According to PET-OMat-S (machine-learned potential), Cd2SnSeTe2 (space group Immm) has a bulk modulus of 46 GPa.

At the revTPSS level, Ga2BN3 (space group Imm2) (at 7.5 GPa) shows a hole mass (harmonic mean over directions) of 0.475 m_e.